DFT results

CaNd₂Te₄ (I4̄2d, #122) / r2SCAN+rVV10 / mass density 6.44 g/cm^3 / signed distance to the hull of all other phases (positive above) 33 meV per atom
PbSe (Cmcm) / rev-vdW-DF2 / mass density 8.26 g/cm^3 / signed distance to the hull of all other phases (positive above) 45 meV per atom; vs measured: PbSe (Fm-3m): density 8.1 g/cm³ (300 K)
ZnSiAs₂ (Pmc2₁, #26) / r2SCAN+rVV10 / mass density 4.75 g/cm^3 / signed distance to the hull of all other phases (positive above) 33 meV per atom / cohesive energy (E_coh) 3.39 eV per atom; vs measured: ZnSiAs2 (chalcopyrite, I-42d): density 4.7 g/cm³
rhombohedral Lu₆MoO₁₂ (R3̄, #148) / r2SCAN / mass density 9.18 g/cm^3 / signed distance to the hull of all other phases (positive above) 1 meV per atom / cohesive energy (E_coh) 6.99 eV per atom
ZnGaSiAs₃ (Cm, #8) / r2SCAN / mass density 4.90 g/cm^3 / cohesive energy (E_coh) 3.25 eV per atom
V₉ON₈ (P6̄m2, #187) / r2SCAN / mass density 6.36 g/cm^3 / signed distance to the hull of all other phases (positive above) 18 meV per atom / cohesive energy (E_coh) 6.06 eV per atom / total density of states (TDOS) at E_F 0.15 per eV per atom
In6SnO7(OH)7 (P1) / r2SCAN / mass density 6.08 g/cm^3 / signed distance to the hull of all other phases (positive above) 30 meV per atom / cohesive energy (E_coh) 4.16 eV per atom / total density of states (TDOS) at E_F 0.04 per eV per atom
LuHfN₂ (P4/mmm, #123) / r2SCAN / mass density 12.92 g/cm^3 / signed distance to the hull of all other phases (positive above) 36 meV per atom / cohesive energy (E_coh) 7.06 eV per atom / total density of states (TDOS) at E_F 0.19 per eV per atom
Ta₅Fe₆GeSb₄ (I4̄, #82) / r2SCAN / mass density 11.50 g/cm^3 / signed distance to the hull of all other phases (positive above) 118 meV per atom / cohesive energy (E_coh) 5.19 eV per atom / total density of states (TDOS) at E_F 0.40 per eV per atom
GaAlGeSiAs2 (P3m1) / r2SCAN / mass density 4.30 g/cm^3 / signed distance to the hull of all other phases (positive above) 25 meV per atom / cohesive energy (E_coh) 3.79 eV per atom
Ta3WNi4B4 (Pmn21) / r2SCAN / mass density 13.03 g/cm^3 / signed distance to the hull of all other phases (positive above) 6 meV per atom / cohesive energy (E_coh) 6.86 eV per atom / total density of states (TDOS) at E_F 0.45 per eV per atom
Cs₂In₂Sb₂I (I4/mmm, #139) / r2SCAN+rVV10 / mass density 5.04 g/cm^3 / signed distance to the hull of all other phases (positive above) 24 meV per atom / cohesive energy (E_coh) 2.77 eV per atom / total density of states (TDOS) at E_F 0.11 per eV per atom